PET-OMat-S (machine-learned potential) run on Hg2SeS (C2/m) finished: frequency of the lowest Γ-point optical mode (negative values denote imaginary frequencies) = -64.30 cm⁻¹
MACE-MPA-0 (machine-learned potential) run on Na2K3RbSb2 (#156) (remark: without LO-TO splitting) finished: highest phonon wavenumber at q = 0 (without LO–TO splitting) = 145 cm⁻¹
r2SCAN run on TiGe (Imm2), on the lattice of SnGe finished: mean nearest-neighbour distance = 2.521 Å, average Ti-site bond length (4 nearest neighbors) = 2.675 Å
optPBE-vdW run on BaGe2 (R-3m), on the lattice of SrGe2 finished: theoretical electronic band gap = 0.00 eV [experiment: unstrained BaGe2 (orthorhombic, Pnma): band gap = 1.0 eV]
HSE06 run on chalcopyrite-type ZnSiP2 finished: theoretical electronic band gap = 2.02 eV [experiment: band gap = 2.07 eV (chalcopyrite, pseudodirect)]
N12 run on ZnCs2SiTe4 (#121) finished: atomic volume = 36.8 A^3/atom
HSE06 run on B19 PtTi, (001) biaxial strain, ε = -1% finished: theoretical electronic band gap = 0.00 eV
HSE06 run on K2HSI (#11) finished: theoretical electronic band gap = 4.61 eV
r2SCAN+SOC run on PtIr3 (#123) finished: atomic volume = 14.5 A^3/atom
MN15 run on Ga3InTe3S (#156), (0001) biaxial strain, ε = +2% finished: theoretical minimum direct band gap = 2.037 eV
HISS+SOC run on Nb3N2 (R-3c) finished: near-Fermi-level density of states (DOS, window half-width ≈ 0.2 eV) = 0.369 states/eV per atom
PBEsol+U run on ZnCdSn3O8 (Cm) finished: theoretical electronic band gap = 1.38 eV
r2SCAN run on Ag2CaGe2 (#139), ε_[110] = +1%, uniaxial (remark: without LO-TO splitting) finished: highest phonon wavenumber at q = 0 (without LO–TO splitting) = 258 cm⁻¹
PBEsol run on chalcopyrite BeGeN2, +2.4% biaxial strain in (001), no Poisson relaxation finished: strain energy = 13.88 meV atom⁻¹, mean in-plane normal stress in the tension-positive convention = 9.969 GPa
PET-MAD-S 1.6 (machine-learned potential) run on NbNaS2 (#187) finished: ΔE_f = -1.45 eV per atom
r2SCAN+D3(BJ) run on K2Rb2SeTe (R3m) (remark: doubtful) finished: hole conductivity effective mass (directional harmonic mean) = 2.675 mₑ
HSE06 run on AgGaCl3Br (P1), -2% uniaxial strain along [100] finished: frequency of the lowest Γ-point optical mode (negative values denote imaginary frequencies) = 24.65 cm⁻¹
r2SCAN run on AuCsH2 (#166) (remark: doubtful: it relaxed to a cell whose proportions differ from the given one's by over 8%) finished: ΔE_f = -0.30 eV per atom
HSE06 run on VGaO4 (#63) finished: bulk modulus B_0 = 112 GPa
PBEsol run on PbHg2Zn2Se5 (I-4m2) finished: atomic volume = 27.7 A^3/atom
r2SCAN run on Ti3Zr3Ge2Sb (#189) finished: theoretical electronic band gap = 0.00 eV
r2SCAN+D3(BJ) run on GaTlSSe (#186), +3.6% biaxial strain in (0001), no Poisson relaxation finished: strain energy = 19.13 meV atom⁻¹, mean in-plane normal stress in the tension-positive convention = 3.029 GPa
r2SCAN+rVV10 run on GeIn2S2Te2 (#160) finished: ΔE_f = -0.44 eV per atom
PBEsol run on In2ScCu3O6 (#12) (remark: doubtful: it relaxed to a cell whose proportions differ from the given one's by over 8%) finished: ΔE_f = -1.58 eV per atom